At the r2SCAN+U level, ZnCo4O5 (I-4) shows an energy advantage of parallel spin alignment over the best alternative arrangement of -64 meV per magnetic atom.
According to r²SCAN, Lu4Ag4O9 (Cm, #8) has an energy advantage of parallel spin alignment over the best alternative arrangement of -29 meV per magnetic atom.